DFT results

## isolated Cu adatom on a pseudomorphic Ta monolayer on W(110)
RPBE results
remark: the same calculation in r2SCAN+rVV10 missed its lab check on metal adatoms; the added element's arrangement is assumed
adatom adsorption energy E_ads (gas-phase atom as zero, negative if bound): -3.170 eV

## a single Ru adatom on Cu(100) with Zn in a quarter of its top layer
DFT-PBEsol results
remark: the same calculation in r2SCAN+rVV10 missed its lab check on metal adatoms; the added element's arrangement is assumed
adatom adsorption energy E_ads (gas-phase atom as zero, negative if bound): -4.555 eV